Crystal & Symmetry & Theory & Result \\
\hline
MgAu$_3$Zn$_2$ & Cmmm, no. 65 & DFT (r2SCAN) & reflectivity for light of wavelength 450 nm 81 %; reflectivity for light of wavelength 550 nm 75 %; reflectivity for light of wavelength 633 nm 71 %; reflectivity for light of wavelength 650 nm 71 % \\
Y$_2$Ni$_2$Pd & Immm, no. 71 & DFT (r2SCAN) & lightness in the CIE L*a*b* color space 79; a* (CIELAB colour) 0.00; yellowness (b*) 1; CIELAB chroma 1 \\
Cu$_3$(PO$_4$)$_2$ & P2$_1$/c, no. 14 & r²SCAN+U & average Bader volume of Cu 9.6 Å3; average Bader volume of P 2.8 Å3; average Bader volume of O 12.8 Å3 \\
Sc$_4$Cu$_2$In$_5$ & P2/m, no. 10 & DFT (r2SCAN) & ħω_p (intraband, unscreened) 3.91 eV; lowest of the three principal unscreened plasma energies 2.77 eV; lowest plasmon energy 12.79 eV; plasmonic FOM (−Re ε/Im ε) at 633 nm 0.17; fraction of incident sunlight absorbed by an opaque specimen 40 %; VLT (10 nm film) 28 % \\